Calculated properties

* Pt$_3$NiCo$_2$ (space group P2$_1$/m), (001)-oriented surface: DFT-r2SCAN vacuum work function 5.04 eV
* Zr$_2$ScN$_3$ (space group Pnma), (203)-oriented surface: DFT-r2SCAN vacuum work function 2.01 eV
* Zn$_2$Zr$_3$Mg$_2$ (space group I4/mmm), (001)-oriented surface: DFT-r2SCAN vacuum work function 2.88 eV
* Al$_2$Ru$_3$Si (space group Cmmm), (010)-oriented surface: DFT-r2SCAN vacuum work function 4.74 eV
* Ir$_2$RuCsAs$_3$ (space group C2/m), (010)-oriented surface: DFT-r2SCAN vacuum work function 1.53 eV
* MgPt2Si (space group P63/mmc), (11-22) surface: DFT-r2SCAN vacuum work function 4.37 eV
* Zr$_2$Hf (space group P6/mmm), (11-20)-oriented surface: DFT-r2SCAN vacuum work function 4.24 eV
* AlZrPt$_2$ (space group P6$_3$/mmc), (11-22)-oriented surface: DFT-PBEsol vacuum work function 4.09 eV
* WPt3 (space group Pmmn), (101) surface: DFT-r2SCAN vacuum work function 5.42 eV
* HfIrGa5 (space group P4/mmm), (100) surface: DFT-r2SCAN vacuum work function 4.53 eV
* Cu$_2$Te (space group P-3m1), (0001)-oriented surface: DFT-r2SCAN vacuum work function 4.12 eV
* Ga$_2$Ti$_5$ (space group P2$_1$/m), (102)-oriented surface: DFT-PBEsol vacuum work function 3.86 eV
* ZrSb (space group Cmcm), (111)-oriented surface: DFT-r2SCAN vacuum work function 4.11 eV
* BaLaAu3 (space group Cmcm), (131) surface: DFT-r2SCAN vacuum work function 2.81 eV
* TiMoN2 (space group P63/mmc), (10-10) surface: DFT-r2SCAN vacuum work function 3.78 eV
* PdCo (space group Cmcm), (111)-oriented surface: RPBE vacuum work function 4.64 eV
* NdRuSi2 (space group P21/m), (010) surface: DFT-r2SCAN vacuum work function 3.83 eV
* Al$_3$MnTa$_2$ (space group P6$_3$/mmc), (20-21)-oriented surface: DFT-r2SCAN vacuum work function 4.29 eV
* GaIn$_2$Ni$_2$ (space group P-3m1), (11-20)-oriented surface, spin polarisation off: DFT-PBEsol vacuum work function 4.52 eV
* Sn$_4$Y$_4$BaSe (space group Pmmn), (001)-oriented surface: r2SCAN+rVV10 vacuum work function 1.61 eV
* GaSc$_2$Si$_2$ (space group P4/mbm), (210)-oriented surface: DFT-r2SCAN vacuum work function 4.29 eV
* SnYLaRaOS (space group P4/nmm), (001)-oriented surface: r2SCAN+rVV10 vacuum work function 1.76 eV
* SnPbCo$_2$W$_2$Ta$_2$ (space group Cmcm), (010)-oriented surface: DFT-r2SCAN vacuum work function 4.15 eV
* Bi$_6$Na$_5$Te$_{12}$ (space group P2/m), (001)-oriented surface: r2SCAN+rVV10 vacuum work function 5.84 eV
* Fe3AlSi2 (space group P4/mmm), (110) surface, no spin: DFT-r2SCAN vacuum work function 4.84 eV
* MoZr$_4$C$_2$N$_2$ (space group I4/mmm), (001)-oriented surface: DFT-r2SCAN vacuum work function 2.38 eV
* ZnCdAgTe$_3$ (space group C2/m), (11-8)-oriented surface: r2SCAN+rVV10 vacuum work function 5.35 eV
* CoIrSi2 (space group P21/m), (011) surface, no spin: DFT-r2SCAN vacuum work function 4.79 eV
* GaFe$_8$ (space group R-3), (22-43)-oriented surface: DFT-r2SCAN vacuum work function 3.75 eV
* Ta$_2$LuB$_6$ (space group R-3m), (10-12)-oriented surface: DFT-r2SCAN vacuum work function 4.06 eV
* Hf$_2$N (space group Pnnm), (211)-oriented surface: DFT-r2SCAN vacuum work function 3.31 eV
* GaCu$_2$O$_4$ (space group I4$_1$/amd), (112)-oriented surface: DFT-r2SCAN vacuum work function 5.88 eV